First-principles data

Crystal; Symmetry; System; Theory; Remark; Result
CdTe; F-43m; stretched equally in all directions within (111), thickness unconstrained; r2SCAN; past the first instability in r2SCAN; "strain normal to the plane (at 16% biaxial strain) -9.6 %; strain normal to the plane (at 18% biaxial strain) -10.4 %; strain normal to the plane (at 20% biaxial strain) -11.1 %; strain normal to the plane (at 22% biaxial strain) -11.8 %; strain normal to the plane (at 24% biaxial strain) -12.4 %; strain normal to the plane (at 26% biaxial strain) -12.9 %"
monoclinic ZrO2; P2_1/c; Nb_Zr–V_Zr center, charge -3, atom: O with 2 Zr at 1.93 to 2.02 Å, 2.1 Å from the defect; PBEsol ΔSCF on r²SCAN geometries; such values missed their lab check; "core-level O 1s binding-energy shift (relative to the same site in the perfect crystal) -1.30 eV; core-level O 1s binding-energy shift (relative to the mean over O's sites in the perfect crystal) -1.53 eV"